HSE06 on r2SCAN geometries predicts that an O atom (bonded to 1 Ga and 3 Zn at 1.84 to 2.10 Å) in InGaZnO4 quenched into the amorphous state at 3 K ps⁻¹ (pristine, quenched model 3) (remark: such values missed their lab check; a learned potential made the glass) has a quadrupole coupling C_Q of ¹⁷O of -3.02 MHz.